DFT results

* α-cristobalite SiO$_2$(101) slab bearing 4.9 single silanols (≡Si-OH) per square nanometer of surface, band of the O-H stretch of weakly hydrogen-bonded OH bonded to Si (the higher in wavenumber of 2 such; 3 modes per cell) at the reacting site before the step O-H* + HfCp2Cl2 → O-Hf(C5H5)2Cl* + HCl, supercell cross-section 1.6 nm²: PBEsol (remark: not checked against measurements) infrared intensity I$_⊥$ (per cell, field perpendicular to the surface plane) 3.2 km/mol
* ZnSe (F-43m) at a substitutional P doping level of 3.4×10²⁰ cm⁻³ (Se-site dopant fraction x = 1.56%), regularly spaced neutral dopants, constrained to the pristine r2SCAN cell: r2SCAN (remark: the same calculation in HSE06 missed its lab check) relative change in the optical effective mass due to spin-orbit coupling for the undoped host at the same hole density in the rigid-band approximation 15 %
* Si monovacancy near the interface between HfO$_2$ and Si(001), 4.6 Å into the Si from interface 2, the lower (001) face of Si against HfO2, at a site bonded to 4 Si: HISS (remark: one site in one model; one charge is only metastable; the same calculation in HSE06 missed its lab check) thermodynamic transition level ε(+2/+1) relative to the Si valence band maximum -0.04 eV
* β-trisilicon tetranitride, complex formed by a magnesium-on-silicon substitution and a carbon-on-nitrogen substitution, minimum-energy configuration at every charge state: r2SCAN (remark: the pair may not be bound; its two charges lie on unlike sites or axes; not checked against measurements) ε(−2/−1) − E$_v$ 1.88 eV, shift per unit pressure of the (-1/-2) defect level measured from the valence band edge, E$_T$ − E$_V$ 23 meV/GPa, d(E$_C$ − E$_T$)/dp, -1/-2 level -8 meV/GPa
* niobium replacing one host atom in the outermost plane of the tungsten (100) surface: BEEF-vdW on rescaled rev-vdW-DF2 geometries (remark: the same calculation in rev-vdW-DF2 missed its lab check on pure metals) reaction energy ΔE for host + Nb(s) → Nb-substituted host + W(s) -0.88 eV, segregation energy ΔE$_{seg}$ referenced to a like site 4.6 Å beneath the surface (negative values favour this site) -0.71 eV
* MeOH adsorbed on AlN(10-10), with one NH2 on each top Al and one H on each top N, coverage 1.08 per nm², intact: RPBE-D3//r²SCAN+rVV10 (remark: not checked against measurements) E$_{ads}$ (negative for stable adsorption) -0.54 eV
* (110) face of germanium capped with hydrogen atoms, reaction Ga(CH3)3(g) + H* → Ga(CH3)2* + CH4(g) (exchange with a surface group; the two bonds swap partners) at a surface Ge atom, periodic surface cell, 1.36 nm²: r²SCAN+rVV10 d(Ga–Ge) at the TS (bond formed) 2.78 Å, d(C–H) at the TS (bond formed) 1.57 Å, d(Ga–C) at the TS (bond cleaved) 2.14 Å, d(Ge–H) at the TS (bond cleaved) 1.95 Å, lower bound on ν$_{imag}$ at the transition state 1159 1/cm
* gallium monoarsenide, complex formed by gallium on the arsenic site and arsenic on the gallium site, charge -1, spin 1/2, about C3v symmetry, nucleus: As with 4 Ga at 2.45 to 2.46 Å, 3.93 Å from the atom with the most spin, mean of 6 alike: DD-PBE0 on HSE06 geometries (remark: this charge is never the stable one; the isotropic part lacks core polarization) Fermi contact hyperfine constant of ⁷⁵As 71.3 MHz, ⁷⁵As dipolar hyperfine coupling A$_{dip}$ (A∥ = A$_{iso}$ + 2A_dip) 3.34 MHz